First-principles data

According to HSEsol, InBeN [P21/c] (on the lattice of LiBeN) has a calculated energy band gap of 0.0 eV. According to optB86b-vdW, Pb4SSe3 [Pmmm] has a calculated minimum vertical band gap of 0.195 eV.